Calculated properties

According to r2SCAN+rVV10, the reaction B-N + H2O → B-OH + H-N of one molecule with one B-N bond in amorphous SiBCN containing 8 atomic percent hydrogen (modeled as Si28B24N54C8H10) (at one 1.45 Å bond picked for a low transition state, with the attacked B bonded to 3 N, and the leaving N to 1 H and 2 B at angles of 104° and 118° to the bond, with the molecule beside it, before it reacts) (remark: the glass is a bond-switching model; other bonds change too) has a distance between the attacked B and the leaving N of 1.45 Å, an interatomic distance from the attacked B center to the O of the reacting molecule of 2.70 Å, a d(O_molecule–H_transferred) of 1.00 Å and a distance between the leaving N and the transferred H of 2.16 Å.

According to ωB97X-D3(BJ), the transition state of the gas-phase abstraction Ni(dmap)2 + OH → Ni(CH3N(CH3)CH2CH(CH2)O)(dmap) + H2O (doublet path; dmap: 1-dimethylamino-2-propoxide) has a length of the C-H bond being cleaved of 1.25 Å, a Mayer bond order for the C-H bond being cleaved of 0.63, a forming O–H bond length of 1.27 Å and a Mayer bond order of the forming O-H bond of 0.43.

At the CCSD(T)//ωB97X-D3(BJ) level, the Cl⁻ + AuCl⁺ ion-pair channel of gas-phase AuCl2 under electron impact (remark: not checked against measurements) shows a 0 K thermochemical limit for the reaction of 9.22 eV.

At the rev-vdW-DF2//r2SCAN+rVV10 level, the reaction [C5H9O2]* + Hf(NMe2)4 → NMe2* + [C5H9O2]Hf(NMe2)3* (Hf(NMe2)4 = tetrakis(dimethylamido)hafnium) at a full inhibitor layer of pivalic acid (bound by tBuCOOH → C5H9O2* + ½ H2; 3.8 per nm²) on clean Ru(0001) surface (1.57 nm² cell) (remark: not checked against measurements) shows an ETS relative to the separated reactants of 2.03 eV and an activation barrier from the adsorbed state of 2.61 eV.

According to HSE06 on r2SCAN geometries, an O atom (bonded to 1 In, 1 Ga and 1 Zn at 1.79 to 2.11 Å) in amorphous InGaZnO4 of low density (4.75 g/cm³) (defect-free, quenched sample 5) (remark: such values missed their lab check; a learned potential made the glass) has a ¹⁷O quadrupole coupling constant (C_Q) of 5.50 MHz.

According to r2SCAN+rVV10//rev-vdW-DF2, the dissociation of SiClN(C(CH3)(NCH(CH3)2))(CH(CH3)2)* into iPr-amd* and SiCl* on Si-terminated NiSi2(111) (iPr-amd: N,N'-diisopropylacetamidinate) (remark: the same calculation in rev-vdW-DF2 missed its lab check; the barrier may be too low, as DFT didn't follow the whole path) has an activation energy from the adsorbed reactant of 0.85 eV.

According to detailed balance with unit sticking on r2SCAN+rVV10//rev-vdW-DF2, SiH3Br on Mo(111) (remark: the same calculation in rev-vdW-DF2 missed its lab check on binding energies) has a log10 k_des (s⁻¹) at 200 °C of -8.9, a log10 k_des (s⁻¹) at 300 °C of -4.6 and a log10 k_des (s⁻¹) at 400 °C of -1.6.

According to PBEsol, w-AlN:In with In at 4.17% of cation sites (stress-free, one quasi-random Al46In2N48 cell, uniform polarization reversal through the layered hexagonal structure) (remark: the same calculation in r2SCAN+rVV10 missed its lab check; real films switch at far lower fields) has an intrinsic coercive field for forward switching, from the steepest slope of the energy path of 29.1 MV/cm and an intrinsic switching field from the maximum slope of the energy path, backward of 29.1 MV/cm.

At the rev-vdW-DF2 level, SiFCH3 on W(110) shows a shortest Si-W distance (adsorbate Si, surface W) of 2.54 Å, a shortest F-W distance (adsorbate F, surface W) of 2.29 Å, a r(C–H) within the adsorbate of 1.10 Å, a r(C–Si) within the adsorbate of 1.88 Å and a r(Si–F) within the adsorbate of 1.78 Å.

At the rev-vdW-DF2 level, the dissociation of adsorbed Ti(CH2) into adsorbed Ti and adsorbed CH2 on the Al-terminated Al3Ti(110) surface (remark: this method missed its lab check; the program warned about an electronic state) shows an activation energy from the adsorbed reactant of 0.74 eV.

At the LDA on r2SCAN+rVV10 geometries level, a tetragonal BaTiO3(001) film (space group P4mm) between two short-circuited SrO-terminated SrRuO3(001) electrodes (17 cation planes thick, ending in TiO2, cubic perovskite SrRuO3 strained to fit the film, abrupt single-domain model, with Zr in place of all the outermost cations at its top interface, polarized away from the top interface) (remark: the same calculation in HSE06 missed its lab check; a band edge is near the Fermi level in r2SCAN+rVV10, so carriers may spill into the film) shows an electron Schottky barrier height with polarization pointing away from the interface of 0.58 eV, an n-type SBH (polarization into the interface) of 0.05 eV, a hole Schottky barrier height with polarization pointing away from the interface of 1.19 eV and a p-type SBH (polarization into the interface) of 1.72 eV.

According to r2SCAN+rVV10, the etch step CCl4(g) → CCl3 (on 2 Co) + Cl (on 3 Co), where the CCl3 is held only through its Cl, with no bond from its C to the surface (CCl4 breaking its C-Cl bond) on clean Co(0001) surface (0.84 nm² cell) has a change in zero-point energy on adsorption, before reaction of -0.02 eV.

According to RPBE//r2SCAN+rVV10, the reaction HF(g) → HF(surface, split or whole) on fluorinated monoclinic ZrO2(001), with 7.5 bridging F per nm², after adsorbing 5.6 HF per nm² (1.07 nm² cell) (remark: not checked against measurements; a rebuilt layer, which a real surface needn't reach) has a cumulative average reaction energy up to this coverage, starting from zero of -0.74 eV and a mean energy change of the reaction on going from 3.7 nm⁻² to this coverage of -0.42 eV.

According to r2SCAN, an interstitial tantalum atom in monoclinic HfO2 [P21/c, No. 14] (net spin 0 μB at charge +3 and 1 μB at charge +2) (remark: the spin is unsure; a lower electronic state was found; the host also self-traps holes; such energies were too low in their lab check) has a vertical emission energy for radiative capture of a hole by the defect in charge state +2 of 1.70 eV and a vertical photoionization energy for hole emission from charge state +3 of 3.48 eV.

At the PBE0-D3(BJ) on r2SCAN+rVV10 geometries level, the reaction P=O + H2O → P(OH)-OH of one molecule with one P=O bond in Si28B6P4O75 glass (a borophosphosilicate with Si, B and P in the atomic proportions 14:3:2) (mean over 3 typical bonds) (remark: the same calculation in r2SCAN+rVV10 missed its lab check on reaction energies; the glass is a bond-switching model) shows an E(product) − E(empty glass) − E(free molecule) of 0.02 eV.

At the ωB97M-V/SMD//B3LYP-D4 with 12 explicit outer waters level, the aqueous equilibrium [In(C2H6O7P2)(H2O)4]⁺ ⇌ [In(C2H6O7P2)(OH)(H2O)3] + H⁺ (ligand, in any protonation state: 1-hydroxyethane-1,1-diphosphonate) (remark: this method missed its lab check; the method's mean absolute error on like measurements is 1.6 log units) shows a pKa (25 °C) of 7.0 and a ΔrG⦵(25 °C) of 39.7 kJ/mol.

At the HSE06-D3(BJ)//r2SCAN+rVV10 with a CCSD(T) cluster correction level, the etch step (*NH)(*O)2SiF + HF(g) + HF(g) → (*NH)(*O)SiF2 + *OH + HF(g) (HF breaking the Si-O back bond, with a second HF as the proton's relay; NH in place of one of the site's O neighbours) on hydroxylated α-cristobalite SiO2(101) (4.9 OH/nm², single silanols) (1.63 nm² cell) (remark: not checked against measurements) shows an energy change on co-adsorbing the two unreacted molecules (negative means bound) of -1.17 eV, an E_rxn (non-interacting products minus non-interacting reactants) of 0.26 eV and an adsorbed product complex energy with respect to the isolated reactants of -0.20 eV.

At the harmonic transition-state theory on rev-vdW-DF2 level, the reaction N2* → 2 N* on Si-terminated MnP-type RhSi(011) (axes b < a < c) (remark: this method missed its lab check on barriers; a much lower path may exist) shows a 200 °C forward rate constant, log10(k/s⁻¹) of -22.2, a 300 °C forward rate constant, log10(k/s⁻¹) of -16.8, a 400 °C forward rate constant, log10(k/s⁻¹) of -12.9, a log10 of the reverse rate constant in s⁻¹ at 300 °C, per site at unit coverages of -0.5 and a log10 of the reaction probability per incident gas molecule at 300 °C of -29.0.

According to rev-vdW-DF2 on r2SCAN+rVV10 geometries, single Cr atom on freestanding pristine monolayer 1H-MoSe2 (remark: the same calculation in r2SCAN+rVV10 missed its lab check) has a binding energy at the most stable site, relative to the free atom (positive = bound) of 1.14 eV and a transition-state energy relative to the isolated atom, for passage through the sheet of 0.00 eV.

At the HISS + transition-state theory with a kT/h prefactor level, a Ga dangling bond (two Sb and one O neighbours) near the interface of Al2O3 on Ga-terminated GaSb(001) (0.2 Å into the GaSb from interface 1, the upper cation-terminated (001) face of GaSb against Al2O3, total charge 0, reaction: Ga• + H2 → Ga-H + H) (remark: one path at one site in one model; the released atom ends up bonded, not free; not checked against measurements) shows a log10 kf (kf in s⁻¹, ZPE-corrected) at 125 °C of -4.9 and a log10 kf (kf in s⁻¹, ZPE-corrected) at 400 °C of 2.6.

According to PBEsol (partly with r2SCAN force constants) + T-matrix and Boltzmann transport, a magnesium dopant on a boron site in B1 N1 [F-43m, No. 216] (charge +1, 2 unpaired electrons, no free-carrier scattering) (remark: the same calculation in r2SCAN missed its lab check on dopants that give free carriers; the defect's scattering is probably a little low; leaves out scattering by the defect's spin or reorientation; rough, as its spin state depends on the k-points) has a defect concentration nd that lowers κL by 10% at 300 K of 3.3e+18 cm⁻³ and a defect concentration nd that lowers κL by 50% at 300 K of 6.4e+19 cm⁻³.

According to RPBE on r2SCAN+rVV10 geometries, one iron atom on an unsupported 1H-WS2 monolayer with a pair of sulfur vacancies stacked directly above one another in the two faces (remark: the same calculation in r2SCAN+rVV10 missed its lab check) has a binding energy at the most stable site, relative to the free atom (positive = bound) of 2.79 eV, a transition-state energy relative to the isolated atom, for passage through the sheet of 0.45 eV, a lowest-energy-site energy with respect to an adatom on the pristine monolayer of -1.58 eV and an ETS for penetration vs. adatom on the pristine sheet of 1.66 eV.

At the HSE06 level, interstitial Pt inside the layer in free-standing monolayer 1T-PtSe2 (remark: the same atoms are lower as another defect; a hybrid suits the metal reservoir poorly; not checked against measurements) shows an E_f(q = 0), μ_Pt = μ(fcc Pt) of 2.76 eV, a neutral-state formation energy at the Pt-rich chemical potential limit of 2.76 eV and a neutral-state formation energy at the Se-rich chemical potential limit of 4.31 eV.

According to harmonic transition-state theory on optB88-vdW//rev-vdW-DF2, Si3H8* dissociation to SiH3SiHSiH3* + H* on the CoSi(100) surface exposing both Co and Si (remark: the same calculation in rev-vdW-DF2 missed its lab check on barriers; it probably has a faster way to split; no saddle was found on the path) has a log10 of the reverse rate constant in s⁻¹ at 300 °C, per site at unit coverages of 8.3 and a log10 of the reaction probability per incident gas molecule at 300 °C of 0.0.

At the r2SCAN+rVV10//rev-vdW-DF2 level, an adlayer of CO on the Si-terminated (110) surface of Mo3Si (1.35 nm² cell) (remark: not checked against measurements; lies above a mixture of thinner and denser layers in rev-vdW-DF2) shows a ΔE_ads per adsorbate (mean, 6.7 nm^-2, negative = exothermic) of -1.57 eV, a ΔE_ads per adsorbate (mean, 7.4 nm^-2, negative = exothermic) of -1.46 eV and a ΔE_ads per adsorbate (mean, 8.9 nm^-2, negative = exothermic) of -1.32 eV.

According to r2SCAN+rVV10//rev-vdW-DF2, the reaction CH2CCH* → CHCCH* + H* on Si-terminated hexagonal MoSi2(10-11) (remark: not checked against measurements) has a ΔE_rxn (species adsorbed separately) of -0.24 eV.

At the r2SCAN level, substitutional N at the O site in a-InGaZnO with In:Ga:Zn = 3:1:1 (mean over sites) (remark: a learned potential made the glass; not checked against measurements, and a related check on crystals missed; a single hole may be bound too weakly) shows an effective electron correlation energy (U) of 0.22 eV.

At the optB86b-vdW level, R-stacked bilayer WS2 sliding from the AbA BcB to the AbA CaC configuration (at +1% biaxial strain, sites lettered from the bottom, anions in capitals) (remark: the same calculation in r2SCAN+rVV10 missed its lab check; sensitive to the choice of valence shells) shows a Frenkel–Kontorova width of a shear-type domain wall of 4.16 nm.

At the rev-vdW-DF2 level, CH3C(CH)CH2 on Al/Rh-terminated RhAl(110) shows a net charge of the adsorbed species by Bader analysis of -0.88 e, a ΔΦ upon adsorption (1 adsorbate per 1.01 nm²) of -0.66 eV and a highest harmonic vibrational frequency of the adsorbate of 3022 cm-1.

According to binary-encounter-Bethe (BEB) theory on Hartree-Fock orbitals with an ωB97M-V threshold, gaseous Co(EtCp) (name: (ethylcyclopentadienyl)cobalt) (remark: not checked against measurements; Hartree-Fock's electronic state may differ from DFT's) has an electron-impact ionization rate constant (Maxwellian EEDF, Te = 2 eV) of 1.5e-15 m³/s, an electron-impact ionization rate constant (Maxwellian EEDF, Te = 3 eV) of 7.1e-15 m³/s, an electron-impact ionization rate constant (Maxwellian EEDF, Te = 5 eV) of 3.2e-14 m³/s and an electron-impact ionization rate constant (Maxwellian EEDF, Te = 10 eV) of 1.4e-13 m³/s.

At the r2SCAN-D4//ωB97X-D3(BJ) level, the reactant complex of the gas-phase reaction Si(CH3)3(NHSi(CH3)3) + Si(OH)(NH2)3 → Si(CH3)3(OSi(NH2)3) + Si(CH3)3(NH2) (singlet; second reactant: a molecular model of a silanol on nitride; surface modeled: silicon nitride) (remark: not checked against measurements) shows a relative enthalpy at 298 K (vs. separated reactants) of -36.4 kJ/mol.

At the r2SCAN+rVV10 level, bis(ethylbenzene)molybdenum adsorbed on a full inhibitor layer of acetic acid (bound by AcOH + OH* → C2H3O2* + H2O; 5.4 per nm²), less one molecule per cell, on amorphous Al2O3 with 7.2×10¹⁴ OH/cm² (1.11 nm² cell) (remark: not checked against measurements; one patch of a glass that a learned potential made; the reference layer relaxed to a lower form; the slab has a lower form) shows an energy of molecular adsorption, with negative values meaning bound of -0.65 eV.